formula, symmetry, case, theory, remark, result
Zr5Ti3Co2Ag6, I4mm, -, DFT (PBEsol), -, density of states within about 0.4 eV of the Fermi level 1.090 states/eV per atom; spin polarisation near the Fermi level 3.47 %; largest spin moment on one atom 0.641 μB
Nb3Pd4Si4, Immm, -, HSE06 hybrid DFT, -, density of states within about 0.4 eV of the Fermi level 0.393 states/eV per atom
Pb3SnHg2Te6, P3m1, -, DFT-LDA, -, density of states within about 0.4 eV of the Fermi level 0.364 states/eV per atom
ZrTeSe, P-3m1, on the lattice of PdTeSe, HSE06+D3(BJ), -, density of states within about 0.4 eV of the Fermi level 0.260 states/eV per atom
CoRh3Bi4P4, P1, -, r2SCAN meta-GGA, -, density of states within about 0.4 eV of the Fermi level 0.223 states/eV per atom
Ag3Zn8, C2/m, -, HISS, -, density of states within about 0.4 eV of the Fermi level 0.197 states/eV per atom
FePt6Au, I4/mmm, constrained to the FePt6Cu lattice, r2SCAN meta-GGA, -, density of states within about 0.4 eV of the Fermi level 0.934 states/eV per atom; largest spin moment on one atom 3.474 μB
VPtGa, Cmcm, -, DFT (PBEsol), -, density of states within about 0.4 eV of the Fermi level 0.877 states/eV per atom; shear modulus (Hill average) 51.91 GPa; Young's modulus (Hill average) 142.6 GPa; largest spin moment on one atom 1.281 μB; Poisson's ratio (Hill average) 0.373; longitudinal speed of sound in a polycrystal 4.574 km/s
ZrPt3Se5Te3, P3m1, +1.5% shear deformation between [11-20] and [1-100], rev-vdW-DF2, -, density of states within about 0.4 eV of the Fermi level 0.347 states/eV per atom; energy relative to the unstrained cell 0.742 meV/atom; shear stress 0.701 GPa
CoAg, R-3m, ISPIN = 1, DFT (PBEsol), -, density of states within about 0.4 eV of the Fermi level 2.039 states/eV per atom; energy relative to the ferromagnetic start 303.2 meV per Co atom
ScV2B6, P6/mmm, "P6/mmm configuration, 50% heteroatomic pairs", HSEsol, -, density of states within about 0.4 eV of the Fermi level 0.243 states/eV per atom
Sc2Co3Al, P63/mmc, -, WC, -, density of states within about 0.4 eV of the Fermi level 1.208 states/eV per atom
Zn3Sn3Se4Te2, C2/m, -, rMS-RPBEl, -, density of states within about 0.4 eV of the Fermi level 0.236 states/eV per atom
Sc8AsPBi6, Immm, "under biaxial strain of +1% in the (100) plane, other dimensions fixed", r2SCAN meta-GGA, -, "density of states within about 0.4 eV of the Fermi level 0.218 states/eV per atom; energy relative to the unstrained cell 2.359 meV/atom; mean in-plane stress, positive in tension 1.580 GPa"
CaFe2O4-type NaTi2O4, -, -, AM05, -, density of states within about 0.4 eV of the Fermi level 0.533 states/eV per atom; spin polarisation near the Fermi level 40.18 %; largest spin moment on one atom 0.445 μB
LaCu3O4, Pm-3n, at 12 GPa, DFT (PBEsol), -, density of states within about 0.4 eV of the Fermi level 0.382 states/eV per atom
HfPdFeGa, I-4m2, +1.2% shear strain between [001] and [110], MGGAC, -, density of states within about 0.4 eV of the Fermi level 0.525 states/eV per atom; largest spin moment on one atom 1.917 μB
La8Hg2Ag, C2/m, -, MGGAC, -, density of states within about 0.4 eV of the Fermi level 1.085 states/eV per atom
anticotunnite magnesium germanide, -, "biaxial ε∥ = -0.8%, (001) plane", HSE06 hybrid DFT, -, density of states within about 0.4 eV of the Fermi level 0.127 states/eV per atom
Au8In2Bi, P-1, "biaxial ε∥ = +1.6%, (100) plane", OFR2, -, density of states within about 0.4 eV of the Fermi level 0.329 states/eV per atom
MoMnAs, P4/nmm, -3% uniaxial strain along [100], DFT (PBEsol), -, "density of states within about 0.4 eV of the Fermi level 0.737 states/eV per atom; largest spin moment on one atom 2.856 μB; energy relative to the unstrained cell 1.784 meV/atom; uniaxial stress, positive in tension -1.159 GPa"
PbAs, C2/m, -, rev-vdW-DF2, -, density of states within about 0.4 eV of the Fermi level 0.266 states/eV per atom
NaHg, Pmma, optimized at 4 GPa from an initial Pmma structure, DFT (PBEsol), -, density of states within about 0.4 eV of the Fermi level 0.336 states/eV per atom
VSe2, P-3m1, spins alternating (10-11) planes, vdW-DF-C09, -, density of states within about 0.4 eV of the Fermi level 0.689 states/eV per atom; largest spin moment on one atom 0.000 μB
Ta6MoW4Ni, Imm2, -, DFT (PBEsol), -, density of states within about 0.4 eV of the Fermi level 0.711 states/eV per atom
La4Ni3O8, I4/mmm, -, WC, -, density of states within about 0.4 eV of the Fermi level 0.487 states/eV per atom
Cr3NiP4, P-1, -, DFT (PBEsol), not the ground state, density of states within about 0.4 eV of the Fermi level 0.727 states/eV per atom; spin polarisation near the Fermi level -0.89 %; largest spin moment on one atom 1.281 μB; energy relative to the Pm order 26.02 meV/atom
InAl2NSb2, P3m1, on the lattice of InAl2NAs2, DFT (PBEsol), -, density of states within about 0.4 eV of the Fermi level 0.369 states/eV per atom
ZrNbGaC, P3m1, -, TM, -, density of states within about 0.4 eV of the Fermi level 0.356 states/eV per atom
4Hb-tantalum diselenide, P63/mmc, -, HSE06+D3(BJ), -, density of states within about 0.4 eV of the Fermi level 0.433 states/eV per atom
Cd3Se2Te, P2/m, -, r2SCAN meta-GGA, -, density of states within about 0.4 eV of the Fermi level 0.227 states/eV per atom
Ca3V2O7, I4/mmm, -, DFT-LDA, -, density of states within about 0.4 eV of the Fermi level 0.291 states/eV per atom